DFT results

Crystal, Symmetry, Case, Functional, avg. NN distance r_NN [angstrom], Rh-site bond length averaged over the 11 nearest neighbours [angstrom]
RhCuP, "P-62m, hexagonal", at the lattice parameters of CuCoP, PBE, 2.329, 2.549